10H-SiC (No. 156), Si-site Al, site 1b at 1/3 2/3 0.1 / HSE06 hybrid DFT (remark: further charges may be stable) / transition level above valence band (0/-1): 0.37 eV / transition level below conduction band (0/-1): 2.53 eV; vs experiment: SiC (phase not stated): defect level above the valence band = 250 meV (for Al, acceptor, activation energy at low doping), defect level above the valence band = 260 meV (for Al, acceptor)
RbIn5S8 (No. 12), S interstitial / r2SCAN with HSE06 band edges (remark: further charges may be stable) / transition level above valence band (+4/+2): 0.34 eV / transition level below conduction band (+4/+2): 1.99 eV / transition level above valence band (+2/0): 1.15 eV / transition level below conduction band (+2/0): 1.18 eV
beta-Ga2O3, defect pair of an O interstitial and Ga-site Zr / HSE06 hybrid DFT / transition level above valence band (+2/+1): 0.86 eV / transition level below conduction band (+2/+1): 3.32 eV / transition level above valence band (+1/-1): 2.43 eV / transition level below conduction band (+1/-1): 1.76 eV
Zn3TeSe2 (No. 9), Te monovacancy / DD-RSH-CAM / transition level above valence band (+2/0): 1.38 eV / transition level below conduction band (+2/0): 1.43 eV